Computed values

We ran r2SCAN on HSE06 geometries on Na on Zn's site next to a vacancy of O in wurtzite ZnO in P63mc (charge 0, spin 1/2, about Cs symmetry, nucleus: Zn with 3 O at 1.93 to 1.94 Å, with the most spin, mean of 2 alike) (remark: this charge is never the stable one; the isotropic part lacks core polarization) and found that its isotropic ⁶⁷Zn hyperfine coupling a is 107 MHz and its axial ⁶⁷Zn hyperfine coupling b (A∥ = a + 2b) is 6.78 MHz.
When a zinc substitutional on aluminum neighboring a magnesium substitutional on aluminum in w-AlN (charge +1, spin 3/2, about C1 symmetry, nucleus: Zn with 4 N at 1.92 to 2.07 Å, part of the defect, 4.92 Å from the atom with the most spin) is calculated with DD-PBE0 on HSE06 geometries (remark: the ground state is unsure; the isotropic part lacks core polarization), the isotropic ⁶⁷Zn hyperfine coupling a is -44.3 MHz and the axial ⁶⁷Zn hyperfine coupling b (A∥ = a + 2b) is -2.19 MHz.